DFT results

PW91 gives rock-salt indium nitride a shear modulus (Hill average) of 93.36 GPa, a Young's modulus (Hill average) of 234.6 GPa, an elastic constant C11 of 251.0 GPa, an elastic constant C12 of 115.6 GPa, an elastic constant C44 of 115.8 GPa and a Poisson's ratio (Hill average) of 0.257.
DFT-PBEsol predicts that Ga3AlN4 (P3m1) (+2% uniaxial strain along [0001], other dimensions held) has an energy relative to the unstrained cell of 4.913 meV/atom and a uniaxial stress, positive in tension of 7.376 GPa.
PBE+D3(BJ) predicts that ordered Mg3P1.5As0.5 (R-3m) has a hole mass (harmonic mean over directions) of 0.436 m_e.
DFT (LDA) gives an isolated sheet of MnPTe3 (+1.5% biaxial strain in its plane) a mean distance to the nearest neighbour of 2.496 Å, a height between the outermost atoms of 3.023 Å, a shortest distance from Mn to its first shell of neighbours of 2.575 Å and a longest distance from Mn to its first shell of neighbours of 2.575 Å.
WC predicts that RhCo (P-6m2) (remark: doubtful: it includes the strain energy of another functional's geometry) has a formation energy of 0.07 eV/atom.
DFT-PBE gives BaBPF10 (P-62m) (+1% biaxial strain in the (0001) plane) a volume of 15.7 Å³/atom.
DFT-r2SCAN predicts that Ag11CuSn4 (Fmm2) has a formation energy of 0.04 eV/atom.
DFT-r2SCAN predicts that CdZn3S3Te (P3m1) has a lowest optical phonon at the zone centre (negative if imaginary) of 37.67 cm⁻¹.
MACE-MPA-0 (machine-learned potential) gives Ga2AlN3 (Cm) a formation energy of -0.84 eV/atom.
DFT-PBEsol gives Co8BN (P-42m) a volume of 10.2 Å³/atom.
WC gives Y3TlP4 (Pm-3m) a computed band gap of 0.00 eV.
PET-OMat-S (machine-learned potential) gives ordered Ge1.5Si1.5N4 (C2) (+2.4% biaxial strain in the (010) plane, other dimensions held) an energy relative to the unstrained cell of 17.81 meV/atom and a mean in-plane stress, positive in tension of 10.63 GPa.
DFT-PBEsol predicts that SrMgFeH6 (F-43m) (on the lattice of BaMgFeH6) has a mean distance to the nearest neighbour of 1.808 Å and a mean distance from the Sr site to its 12 nearest neighbours of 2.561 Å.
DFT-r2SCAN predicts that Ge2AlTaO6 (Fm-3m) has a computed band gap of 2.39 eV.
DFT (LDA) gives manganese disulfide (Pa-3) (spins ferromagnetic) a net magnetic moment of 0.33 μB/atom.
PET-OMat-S (machine-learned potential) gives TiNiSi2 (P4/mmm) (+1% biaxial strain in the (001) plane) an energy relative to the unstrained cell of 1.674 meV/atom and a mean in-plane stress, positive in tension of 2.011 GPa.